Computed values

Rb3K3Te2SSe3 (R3) by DFT (PBEsol) → hole mass (harmonic mean over directions) 1.627 m_e, shear modulus (Hill average) 7.33 GPa, Young's modulus (Hill average) 19.00 GPa, highest zone-centre vibration of the computed cell 343.4 cm⁻¹, energy of mixing from RbKTeSe and RbKSSe in the P3m1 structure 6.606 meV/atom, Poisson's ratio (Hill average) 0.296
indium aluminum phosphide (InAl2P3) (I-4m2), pressurized to 2 GPa by PET-OMAD-S (machine-learned potential) → mean lattice thermal conductivity at 300 K 26.52 W/(m K), lattice thermal conductivity across the c axis at 300 K 30.95 W/(m K), mean lattice thermal conductivity at 300 K with a single isotope of each element 26.57 W/(m K)
lanthanum gallium oxide (LaGa3O6) (Pc) by DFT (PBEsol) → mean distance from La to its 6 nearest neighbours 2.462 Å, mean distance from Ga to its 6 nearest neighbours 2.029 Å
intermetallic PdPt3 (I4/mmm) by hybrid DFT (HSE06) → computed band gap 0.0 eV
tetragonal silver indium sulfide, applied [100]–[001] shear of +3% by B3LYP → computed smallest direct gap 1.694 eV, energy relative to the unstrained cell 1.861 meV/atom, shear stress 0.760 GPa [experiment: unstrained AgInS2 (chalcopyrite, I-42d): band gap 1.9 eV (direct, at unspecified low temperature, electroreflectance)]
BaSr3O8 (Immm) by DFT (r2SCAN) → static dielectric constant 14
magnesium cadmium selenide (Mg2Cd3Se5) (I-4m2) by DD-r²SCANH → computed band gap 2.8 eV
barium mercury oxide (Ba2HgO3) (R-3m) by DFT (PBEsol) → elastic Debye temperature 168.6 K
cadmium zinc sulfide (CdZn3S4) (Amm2), ε_biax = +0.8% in the (001) plane by MS1 → volume 21 Å³/atom
sodium lithium yttrium phosphide (NaLi2YP2) (P-3m1) by DFT (PBEsol) → lowest optical phonon at the zone centre (negative if imaginary) 139.2 cm⁻¹
Sc3VO4Br4 (Fmm2), pressurized to 1.5 GPa by rev-vdW-DF2+U → magnetic moment 0.2 μB/atom
CrSbF6 (R-3), +4.5% shear strain between [1-100] and [0001] by PET-OMat-S (machine-learned potential) → lowest optical phonon at the zone centre (negative if imaginary) 33.81 cm⁻¹
cubic perovskite barium metasilicate (Pm-3m) by DFT (PBEsol) → shear modulus (Hill average) 135.6 GPa, Young's modulus (Hill average) 332.1 GPa, elastic constant C11 289.3 GPa, elastic constant C12 156.4 GPa, elastic constant C44 217.8 GPa
GaAlB2Sb4 (Pmm2), ε_biax = +1% in the (001) plane by DFT (r2SCAN) (remark: without LO-TO splitting) → highest zone-center phonon 512 cm-1
radium cadmium arsenide (RaCd2As2) (P-3m1) by DFT (r2SCAN) → electron effective mass 0.05 m_e
yttrium hafnium nitride (YHf2N3) (P-3m1) by hybrid DFT (HSE06) → formation energy -1.8 eV/atom